## Sc<sub>2</sub>Fe<sub>2</sub>In (C2/m)
r2SCAN results
maximum spin moment within an atomic sphere: 2.61 μB